DFT results

* WSeTe [C2/m, monoclinic], biaxial ε∥ = -1%, (100) plane: SCAN calculated band gap 0.00 eV
* intermetallic CaMg2Ag3 [P4/mmm, tetragonal]: PBEsol calculated band gap 0.00 eV
* intermetallic Ag5Cu3 [P4/mmm, tetragonal], under uniaxial strain of -0.75% in the [110] direction: HSE06 calculated band gap 0.00 eV
* MgCu2SiSe4 [Pmn21, orthorhombic], under uniaxial strain of +2.4% in the [010] direction: HISS+SOC calculated band gap 2.54 eV
* magnesium beryllium arsenide (MgBe2As2) [P-3m1, trigonal]: PBEsol+D3(BJ) calculated band gap 0.61 eV
* ZrSn3Te5Se3 [P1, triclinic]: HSE06 calculated band gap 0.00 eV
* Pb2GeSSe2 [I4mm]: r2SCAN calculated band gap 1.07 eV
* AlB2P2Sb [P3m1, trigonal], in the GaB2P2Sb lattice: PBEsol+D3(BJ) calculated band gap 0.19 eV
* Ga2Al2N3Sb [Cmm2]: vdW-DF-cx calculated band gap 0.00 eV
* ScGa2N3 [Imm2]: PBEsol calculated band gap 2.40 eV
* gallium aluminum arsenide (Ga2AlAs3) [Cmc21, orthorhombic]: HISS calculated band gap 2.06 eV
* NaAlAsH [P63mc, hexagonal], 3 GPa: HSE06 calculated band gap 2.82 eV
* TlLiCa3O4 [Cm]: DD-r²SCANH+SOC calculated band gap 4.04 eV
* Rb2Cu2SSe [Amm2], on the lattice of Cs2Cu2SSe: HISS+SOC calculated band gap 2.90 eV
* Na3Li3TePo2 [Imm2, orthorhombic], under uniaxial strain of +0.75% in the [001] direction: HSE06 calculated band gap 2.50 eV
* tungsten iron silicide (WFe3Si2) [P4/mmm, tetragonal], +1.5% strain along [100], no Poisson relaxation: WC calculated band gap 0.00 eV